crystal	symmetry	method	result
Tl$_{2}$Sn$_{3}$O$_{7}$	P$\bar{1}$	the study of doping limits (r²SCAN, against HSE06's band edges)	p-type pinning energy relative to the VBM 1.10 eV
Na-doped SnSe (10^18 cm⁻³) grown at 340 °C with an anion share of 1	-	HSE (33% exact exchange) defect energies in mass action	log10 p (cm^-3) 18.31; chemical-potential supersaturation -0.195 eV
strontium gallium tantalate	I4/m	r²SCAN	calculated density 7.07 g/cm^3; signed distance to the hull of all other phases (positive above) -35 meV/atom; cohesive energy (E$_{coh}$) 6.19 eV atom⁻¹
[Ni(ZrF$_{6}$)(pyrazine)2]_n (ε = +0.6%)	-	r²SCAN-D4 geometry with van der Waals radii	limiting pore aperture 3.03 angstrom
BiTe$_{3}$	C2	r²SCAN+rVV10	atomic volume 33.9 A^3/atom
ZnSO4·H2O	C2/c	HSE06	calculated E$_{g}$^dir 6.63 eV
CsPt$_{2}$Ga	R$\bar{3}$m	PBE	calculated density 8.52 g/cm^3; signed distance to the hull of all other phases (positive above) 27 meV/atom; cohesive energy (E$_{coh}$) 3.97 eV atom⁻¹; total density of states (TDOS) at E$_{F}$ 0.43 per eV per atom
ordered GaAlSe$_{0.5}$S$_{2.5}$ (001)	P2/m	r²SCAN+rVV10	E$_{vac}$ − E$_{VBM}$ (semilocal DFT) 7.49 eV; electron affinity at the semilocal level 5.62 eV